Q: What does r²SCAN+U+rVV10 give for Ag₂CuV₂F₁₄ (P2₁)?
A: The formation energy from the elements is -2.32 eV atom⁻¹.

Task: estimate the r²SCAN result for ZrTiOs2 (Fm-3m).
Answer: calculated VBM–CBM gap 0.00 eV

Q: What does PBE against the same structure give for CdI2-type platinum dioxide (compare: structure)?
A: The PBE energy relative to the lower-energy structure reported in the trial is 1 meV per atom.

Q: What does optB86b-vdW give for OH₂Br₂Cl (P1)?
A: The net magnetization is 0.00 μ_B/atom.

Q: What does r²SCAN give for ScNi2As (P63/mmc)?
A: The largest local moment is 0.18 μ_B, the magnetization is 0.07 T, the abs(P(EF)) is 33 % and the E(lowest non-FM order) − E(FM) is 5 meV per magnetic atom.

Task: estimate the r²SCAN+rVV10 result for Cs₂KP (P6₃/mmc).
Answer: min ω_opt(Γ) 38 cm-1 and wavenumber of the highest vibrational mode at the Brillouin zone center with TO–LO splitting 194 cm-1

Q: What does GGA-PBEsol give for CsC₂N₃ (cesium dicyanamide) (P1)?
A: The volumetric mass density is 3.10 g/cm3.

Q: What does r²SCAN give for Y₂NiSi₂ (Cmcm)?
A: The formation energy from the elements is -0.82 eV atom⁻¹.

Q: What does r²SCAN give for NiPtO₂ (R3̄m)?
A: The average volume per atom is 10.6 A^3/atom.

Q: What does r²SCAN+rVV10 give for Be₂As₂O₇ (Pm)?
A: The volumetric mass density is 4.17 g/cm3, the energy relative to competing phases is 58 meV per atom and the cohesive energy (E_coh) is 4.96 eV atom⁻¹.

Task: estimate the r²SCAN+rVV10 result for CsFeCl₄ (cesium tetrachloroferrate(III)) (I4₁/a).
Answer: net magnetization 0.00 μ_B/atom

Q: What does r²SCAN give for Li5MoAs3 (C2/m)?
A: The volumetric mass density is 3.61 g/cm3, the energy relative to competing phases is 50 meV per atom, the cohesive energy (E_coh) is 3.10 eV atom⁻¹ and the DOS at the Fermi level is 0.18 per eV per atom.

Q: What does r²SCAN give for NH4NiCl3 (P63)?
A: The formation energy from the elements is -0.80 eV atom⁻¹.

Task: estimate the HSE result for RaBaHf2O6 (P63/mmc).
Answer: net magnetization 0.00 μ_B/atom

Task: estimate the HSE result for RbCo2F6 (F-43m).
Answer: electronic band gap at the HSE06 level 0.62 eV

Task: estimate the r²SCAN result for AcPtGe (I4₁md).
Answer: net magnetization 0.00 μ_B/atom